Np2Se5 (space group P42/nmc, #137); DFT (PBEsol) (remark: doubtful: the k-mesh, or the interpolation on it, may be too coarse); total magnetic moment per atom 0.9 Bohr magnetons per atom
FeO6OsSr (space group P312, #149); r2SCAN meta-GGA (remark: doubtful: the cell isn't fully relaxed); total magnetic moment per atom 0.6 Bohr magnetons per atom
B4Mn2Ta (space group Immm, #71); DFT-LDA; total magnetic moment per atom 0.5 Bohr magnetons per atom
Mn2ZnC (space group P63/mmc), (10-10) surface, 12.2 Å film; DFT (PBEsol); total magnetic moment per atom 0.9 Bohr magnetons per atom
(010) Co6TaTi5 surface (space group Cmmm, #65), 18.8 Å thick film; DFT (PBEsol); total magnetic moment per atom 0.3 Bohr magnetons per atom
ScTiCo8Au2 (space group P-4m2); DFT (PBEsol); total magnetic moment per atom 0.8 Bohr magnetons per atom
(100) BaTe4U surface (space group C2/m, #12), 6.1 Å thick film; r2SCAN meta-GGA (remark: doubtful); total magnetic moment per atom 0.4 Bohr magnetons per atom
Rb2RuI6 (space group Fm-3m), (111) surface, 6.4 Å film; HSE06 hybrid DFT; total magnetic moment per atom 0.2 Bohr magnetons per atom